First-principles data

| Crystal | Space group | System | Method | Remark | Calculated E_g [eV] | experiment |
|---|---|---|---|---|---|---|
| Ag15AuSn8Te16Se8 | P1, No. 1 | - | hybrid DFT (HSE06) | - | 0.49 | - |
| GeSi2Se6 | C2/c, No. 15 | - | r2SCAN+rVV10 | - | 1.50 | - |
| Pt2Se3 | R-3m, No. 166 | - | DFT (r2SCAN) | - | 0.00 | - |
| Li3GdI3Br3 | Cm, No. 8 | - | hybrid DFT (HSE06) | - | 3.85 | - |
| La3InO6 | Cmc21, No. 36 | start: r²SCAN | GW (G0W0@r2SCAN) | - | 4.68 | - |
| Al2SiS | I-42d, No. 122 | - | hybrid DFT (HSE06) | - | 1.74 | - |
| Dy3GaO6 | Cmc21 | - | hybrid DFT (HSE06) | 4f levels left out | 5.33 | - |
| NaDyW2O8 | P2/c | - | hybrid DFT (HSE06) | 4f levels left out | 5.07 | - |
| Zr3SnO8 | P1, No. 1 | - | hybrid DFT (HSE06) | - | 5.12 | - |
| 2H-WSe2 | - | - | DD-r2SCANH with spin-orbit coupling | - | 1.43 | band gap = 1.2 eV (indirect) |
| defect chalcopyrite CdGa2Se4 | - | - | HSEsol | - | 2.37 | band gap = 2.43 eV (single crystal, photoelectric measurements) |
| InP3 | R-3m | - | r2SCAN+rVV10 | - | 0.00 | - |